Simulation summary

[DFT-PBEsol] Li3Y3Pd2PtSi3 (space group Cm), Cm order: average electron effective mass = 0.81 m_0